Calculated properties

- Ca₃NiMnO₆ (space group R3̄c): r2SCAN ΔH_f -2.59 eV/atom
- HfTi5C4 (space group C2/m), interstitial Co: r2SCAN binding energy E_b of one inserted Co atom -1.61 eV, relaxation volume Ω_rel of an interstitial cobalt atom 8.5 Å3, change in total magnetic moment of the cell on adding one Co atom 0.00 μ_B
- MgZn₄Te₅ (space group P3m1): r2SCAN+rVV10 mean atomic volume 29.1 Å³/atom
- Ti₅VIr₆ (space group Immm): r2SCAN ΔH_f -0.93 eV/atom